Calculated properties

Crystal, Space group, Theory, Result
In3GaO6, R3, SevenNet-l3i5 (machine-learned potential), cell volume per atom 12.4 Å³/atom
ordered Al2.5Ga1.5CO4, P1, PBEsol, formation enthalpy -1.98 eV per atom